Simulation summary

compound; symmetry; functional; formation energy per atom [eV/atom]
AlBN2; P-6m2; vdW-DF-cx; -0.62